Calculated properties

When Na3VP3O9N (space group P213) is calculated with r2SCAN+U, the modulus of rigidity (G) is 27.6 GPa, the E-modulus is 71.6 GPa, the transverse contraction ratio is 0.30, the density is 2.94 g/cc, the hydrostatic bulk modulus is 58.7 GPa and the A^U is 1.5. We ran DFT (r2SCAN) on Ni14RhZn (space group Amm2) and found that its dNN(Ni–Ni) is 2.45 angstrom, its distance between the nearest nickel and rhodium atoms is 2.48 angstrom and its distance between the nearest nickel and zinc atoms is 2.49 angstrom. When Sc4CP (space group #15) is calculated with DFT (r2SCAN), the cell volume per atom is 19.5 Å3/atom. When La2SnO2S3 (space group #62) is calculated with DFT (r2SCAN), the lanthanum 5d occupation number per atom is 1.3, the VBM-referenced center of mass of the occupied La 5d partial DOS is -2.31 eV, the lanthanum 4f occupation number per atom is 0.2, the VBM-referenced center of mass of the occupied La 4f partial DOS is -1.43 eV, the tin 5s occupation number per atom is 1.2 and the VBM-referenced center of mass of the occupied Sn 5s partial DOS is -8.09 eV. When Cs2NaUBr6 (space group Fm-3m) is calculated with r2SCAN+U, the absolute difference between majority- and minority-spin VBM energies is 2.49 eV and the spin splitting between the conduction band edges is 0.13 eV. When NH4Zn(HPO4)(H2PO4) (space group #14) is calculated with r2SCAN+rVV10, the conduction-band density-of-states effective mass is 0.54 m₀, the effective density of states in the conduction band at 300 K is 9.8e+18 cm^-3, the CB1–CB2 separation is 0.64 eV, the valence-band hole effective mass is 27 m₀, the valence-band density-of-states effective mass is 18 m₀ and the valence band effective density of states Nv at 300 K is 2e+21 cm^-3. When Sr3BiO3Cl3 (space group #62) is calculated with DFT (r2SCAN), the conduction-band density-of-states effective mass is 9.2 m₀, the effective density of states in the conduction band at 300 K is 7e+20 cm^-3, the CB1–CB2 separation is 0.00 eV, the valence-band hole effective mass is 14 m₀, the valence-band density-of-states effective mass is 9.9 m₀ and the valence band effective density of states Nv at 300 K is 7.8e+20 cm^-3. We ran r2SCAN+rVV10 on BOS (space group #1) and found that its mh* (18° from a) is 0.62 m₀, its effective mass of holes at 19° to the ac-plane normal is 0.74 m₀ and its hole effective mass at 4° from the c* axis is 1.9 m₀.